V-Pd-Pt compound V6PdPt [P-4m2], 2 + 2 superlattice by PBEsol → volume per atom 13.4 A^3/atom